Calculated properties

Task: estimate the DD-RSH-CAM result for a platinum dopant on an aluminum site in GaAl7N8 [Cm] (alloy with ordered site occupancy, 2a crystallographic site with 4 adjacent nitrogen atoms, 1.90 Å away on average) (remark: spin-orbit coupling matters here, and is left out; less sure for a partly filled d or f shell).
Answer: transition level above valence band (-1/-2) 4.12 eV, transition level below conduction band (-1/-2) 1.86 eV, transition level above valence band (-2/-3) 4.86 eV and transition level below conduction band (-2/-3) 1.13 eV